First-principles data

With PBEsol, we obtain for Si: silicon with 3 Au added and 1 Si removed, in charge state −1, structure 34191d an energy relative to the initial configuration of -0.60 eV.

With PBEsol, we obtain for HfO2: monoclinic HfO2 with 1 Mg and 1 O added, in charge state +2, structure e8fab4 an energy relative to the initial configuration of 0.06 eV.